Q: What does HISS give for an P-for-Si substitution at a Si dangling bond with three N back-bonds near the interface of Si₃N₄ on polar Al₀.₂₅Ga₀.₇₅N surfaces (5.1 Å into the amorphous Si3N4 from interface 2, the N face, (000-1), of Al0.25Ga0.75N against Si3N4) (remark: one site in one model; shallow levels aren't counted; the defect moves or rebonds away from this site)?
A: The most stable defect charge state with the Fermi energy at the valence-band maximum of Al₀.₂₅Ga₀.₇₅N is 2 e and the thermodynamically stable charge state at E_F = E_CBM in Al₀.₂₅Ga₀.₇₅N is -2 e.